DFT results

Formula	Space group	Theory	Formation energy [eV per atom]
Pt₃IrSi₂	P6̄2m, no. 189	r²SCAN	-0.57
Hf₄Y₂BaSe₁₂	P3̄1m, no. 162	r2SCAN+rVV10	-1.78